Calculated properties

## sodium metaniobate (NaNbO₃) (#99)
HSE06 results
remark: doubtful
harmonic mean of the directional hole effective masses: 1.489 m₀

## LiBiBaSSe₂ (#63)
LDA results
harmonic mean of the directional hole effective masses: 0.364 m₀

## α-sodium monouranate
r2SCAN results
harmonic mean of the directional hole effective masses: 3.318 m₀

## Cs₂H₂Te (#15)
r2SCAN results
remark: doubtful
harmonic mean of the directional hole effective masses: 2.412 m₀